DFT results

According to r2SCAN+U, rhombohedral Ni<sub>3</sub>Cr<sub>2</sub>Sb(PO<sub>4</sub>)<sub>6</sub> [R3] has a formation enthalpy of -2.1 eV per atom. According to r2SCAN+rVV10, C17H15N3 [P-1] has a formation enthalpy of 0.0 eV per atom. At the r2SCAN+rVV10 level, monoclinic C<sub>10</sub>H<sub>20</sub>O<sub>2</sub> [P2<sub>1</sub>] shows a formation enthalpy of -0.3 eV per atom. At the r2SCAN level, cubic TiCo<sub>2</sub>Zn [Fm-3m] shows a formation enthalpy of -0.3 eV per atom. According to r2SCAN, SnP2O6 [Cc] has a formation enthalpy of -2.1 eV per atom. At the r2SCAN level, orthorhombic TiCoNiIr [Pmmm] shows a formation enthalpy of -0.5 eV per atom. According to r2SCAN, MgPtTeO6 [P42nm] has a formation enthalpy of -1.4 eV per atom. According to r2SCAN, RhPd14Zn [Amm2] has a formation enthalpy of -0.1 eV per atom. At the r2SCAN level, monoclinic Li<sub>2</sub>Sr<sub>4</sub>Al<sub>2</sub>Ta<sub>2</sub>ON<sub>8</sub> [P2<sub>1</sub>/c] shows a formation enthalpy of -1.5 eV per atom. At the r2SCAN level, cubic Nb<sub>6</sub>PtAg [Pm-3] shows a formation enthalpy of -0.1 eV per atom. At the r2SCAN+U level, tetragonal CoGaRhO<sub>4</sub> [P4<sub>1</sub>22] shows a formation enthalpy of -1.5 eV per atom. According to r2SCAN+rVV10, trigonal Cm<sub>2</sub>GeBr<sub>2</sub> [P-3m1] has a formation enthalpy of -1.5 eV per atom. According to r2SCAN+rVV10, RbLiSiAs2 [C2/m] has a formation enthalpy of -0.5 eV per atom. At the r2SCAN level, orthorhombic BaRhIn<sub>4</sub> [Cmcm] shows a formation enthalpy of -0.5 eV per atom. According to r2SCAN, monoclinic Nb<sub>6</sub>CP<sub>2</sub> [P2<sub>1</sub>/c] has a formation enthalpy of -0.7 eV per atom. At the r2SCAN level, monoclinic EuCO<sub>2</sub>Cl [C2/m] shows a formation enthalpy of -2.2 eV per atom.